DFT (PBEsol) predicts that the (0 1 0) surface of RhNi3Si2 [Pmc21, No. 26] (thickness t = 13.8 Å) has a work function of 4.7 eV.
DFT-LDA predicts that I substituting for S in a sheet of ZrS2 (1 in 24) (remark: doubtful) has a work function of 5.3 eV.
HSE06 hybrid DFT predicts that the (100) surface of LuPtAl [Pnma] (10.0 Å film) has a work function of 3.0 eV.
r2SCAN meta-GGA gives the (11-20) surface of CoPt3 [R-3m] (8.2 Å film) a work function of 4.9 eV.
DFT (PBEsol) predicts that the (1 0 1) surface of Ba4AsP [P4/mmm, No. 123] (thickness t = 13.2 Å) has a work function of 2.0 eV.
HSE06 hybrid DFT gives the (1 0 0) surface of Pt3In [I4/mmm, No. 139] (thickness t = 6.1 Å) (remark: doubtful) a work function of 5.1 eV.
DFT (PBEsol) predicts that the (110) surface of Hf4RhIn [P4/mmm] (6.8 Å film) has a work function of 4.1 eV.
HSE12s predicts that the (1 1 0) surface of CaLaCuGa [F-43m, No. 216] (thickness t = 12.8 Å) has a work function of 3.1 eV.
DFT (PBEsol) gives the (1 1 0) surface of La2AuGe [P4/mmm, No. 123] (thickness t = 5.1 Å) a work function of 3.0 eV.
DFT (PBEsol) gives the (010) surface of La3Ni3Ge2 [Cmcm] (10.3 Å film) a work function of 2.4 eV.
DFT (PBEsol) gives a thin film exposing the (110) face of Pd8Cu (thickness ≈ 12 Å, indexed as {100} in the underlying cubic cell, Pt substituted for the outermost Pd) a work function of 5.8 eV.
r2SCAN+D3(BJ)-ATM gives the (0 0 1) surface of RhBi2 [P21/c, No. 14] (thickness t = 12.3 Å) a work function of 4.3 eV.